DFT results

Formula; Space group; Method; Result
SrPbB8O14; Pm; at 0 K, r²SCAN; "maximum clamped Pockels coefficient r^S 2.68 pm/V; n³r^S in the optimum orientation 16.5 pm/V; largest clamped electro-optic figure of merit n³r/ε with ε along the field 1.27 pm/V"
NaRhPbH6; F-43m; at 0 K, r²SCAN; "maximum clamped Pockels coefficient r^S 25.99 pm/V; n³r^S in the optimum orientation 331.7 pm/V; largest clamped electro-optic figure of merit n³r/ε with ε along the field 13.42 pm/V"
indium gallium aluminum selenide (In2GaAlSe6); Pm; at 0 K, r²SCAN+rVV10; "maximum clamped Pockels coefficient r^S 8.24 pm/V; maximum n³r (clamped) 134.4 pm/V; clamped (n³r/ε)_max with ε along the field 17.51 pm/V"
calcium aluminum oxide (Ca2Al2O5); Ima2; at 0 K, r²SCAN; "maximum clamped Pockels coefficient r^S 1.11 pm/V; n³r^S in the optimum orientation 6.3 pm/V; largest clamped electro-optic figure of merit n³r/ε with ε along the field 0.44 pm/V"
silver niobium oxide (AgNbO3); R3c; at 0 K, r²SCAN; "maximum clamped Pockels coefficient r^S 34.42 pm/V; n³r^S in the optimum orientation 493.9 pm/V; largest clamped electro-optic figure of merit n³r/ε with ε along the field 12.51 pm/V"
BaI4; Cm; at 0 K, r²SCAN+rVV10; "maximum clamped Pockels coefficient r^S 14.91 pm/V; maximum n³r (clamped) 348.2 pm/V; clamped (n³r/ε)_max with ε along the field 17.96 pm/V"
silver mercury iodide (Ag2HgI4); I-4; at 0 K, r²SCAN+rVV10; "maximum clamped Pockels coefficient r^S 14.40 pm/V; maximum n³r (clamped) 172.9 pm/V; clamped (n³r/ε)_max with ε along the field 19.44 pm/V"
rhombohedral PbZrO3; R3c; at 0 K, r²SCAN; "maximum clamped Pockels coefficient r^S 14.14 pm/V; maximum n³r (clamped) 175.6 pm/V; clamped (n³r/ε)_max with ε along the field 4.72 pm/V"
chalcopyrite ZnSiAs2; -; at 0 K, r²SCAN; "maximum clamped Pockels coefficient r^S 2.94 pm/V; maximum n³r (clamped) 107.5 pm/V; clamped (n³r/ε)_max with ε along the field 8.50 pm/V"
lithium calcium zirconium selenide (Li2CaZrSe4); C2; at 0 K, r²SCAN; "maximum clamped Pockels coefficient r^S 9.89 pm/V; n³r^S in the optimum orientation 180.5 pm/V; largest clamped electro-optic figure of merit n³r/ε with ε along the field 8.53 pm/V"
silver tantalum niobium oxide (Ag2TaNbO6); R3; at 0 K, r²SCAN; "maximum clamped Pockels coefficient r^S 49.52 pm/V; n³r^S in the optimum orientation 717.6 pm/V; largest clamped electro-optic figure of merit n³r/ε with ε along the field 10.49 pm/V"
ThZr(CN2)N2; R3m; at 0 K, r²SCAN; "maximum clamped Pockels coefficient r^S 12.14 pm/V; n³r^S in the optimum orientation 215.2 pm/V; largest clamped electro-optic figure of merit n³r/ε with ε along the field 11.03 pm/V"